Task: estimate the DFT-LDA result for C6H8O4 in P1 (at 2 GPa).
Answer: directional harmonic mean hole mass ⟨1/m_h*⟩⁻¹ 3.435 m0

Task: estimate the AM05 result for YAgSSe in P21 (at 8 GPa).
Answer: directional harmonic mean hole mass ⟨1/m_h*⟩⁻¹ 0.405 m0

Q: What does r2SCAN meta-GGA give for Sr3Ti2O7 in Imm2 (on the lattice of Ca3Ti2O7)?
A: The directional harmonic mean hole mass ⟨1/m_h*⟩⁻¹ is 1.337 m0.

Task: estimate the LMBJ result for YScIn2N4 in I-4m2 (remark: doubtful).
Answer: directional harmonic mean hole mass ⟨1/m_h*⟩⁻¹ 1.462 m0

Task: estimate the GGA-PBEsol result for potassium metaniobate in P4mm ((110)-plane biaxial strain: +1%) (remark: doubtful).
Answer: directional harmonic mean hole mass ⟨1/m_h*⟩⁻¹ 1.484 m0

Q: What does r2SCAN-L give for ordered Zr0.75Ti0.25O2 in P-43m (remark: doubtful)?
A: The directional harmonic mean hole mass ⟨1/m_h*⟩⁻¹ is 2.503 m0.

Q: What does r2SCAN meta-GGA give for ZrTi2Pt2NiGe3 in P1 (P1 site ordering, fraction of unlike pairs = 56%)?
A: The directional harmonic mean hole mass ⟨1/m_h*⟩⁻¹ is 0.659 m0 and the ΔE relative to the Cm configuration is -2.876 meV per atom.

Task: estimate the r2SCAN meta-GGA result for rhodochrosite (manganous carbonate) (+2% uniaxial deformation along [0001]) (remark: doubtful).
Answer: directional harmonic mean hole mass ⟨1/m_h*⟩⁻¹ 3.583 m0

Task: estimate the MS0 result for ScTlS2O8 in P-3m1 (remark: doubtful).
Answer: directional harmonic mean hole mass ⟨1/m_h*⟩⁻¹ 3.217 m0

Q: What does rVV10 give for C30H12O4 in P-1 (at 6 GPa)?
A: The directional harmonic mean hole mass ⟨1/m_h*⟩⁻¹ is 1.034 m0.

Q: What does GGA-PBEsol give for Li3BiO4 in I-42m (remark: doubtful)?
A: The directional harmonic mean hole mass ⟨1/m_h*⟩⁻¹ is 1.040 m0.

Task: estimate the DFT-LDA result for C10H6F6N2O2 in P-1 (remark: doubtful).
Answer: directional harmonic mean hole mass ⟨1/m_h*⟩⁻¹ 5.778 m0